[DFT (r2SCAN)] intermetallic MgAu2Al (space group Fm-3m): N(E) within ~0.2 eV of EF = 0.249 states/eV per atom, average band velocity magnitude at EF = 13.78 10⁵ m/s
[DFT (r2SCAN)] Mo3CP2 (space group R32): N(E) within ~0.4 eV of EF = 0.424 states/eV per atom, GH = 144.3 GPa, Hill Young's modulus EH = 365.1 GPa, maximum zone-centre vibrational frequency of the computational cell = 474.1 cm-1, enthalpy of mixing ΔH_mix from the P-6m2 end members MoP and MoC = 185.1 meV atom⁻¹, Poisson's ratio (Voigt–Reuss–Hill average) = 0.265
[DFT (r2SCAN)] Sc3GaN4 (scandium gallium nitride) (space group Pmmm) (remark: without LO-TO splitting): highest Γ-point phonon frequency = 664 cm-1
[SevenNet-0 (machine-learned potential)] CaTi2Cu3 (space group P4/mmm): heat of formation = -0.10 eV/atom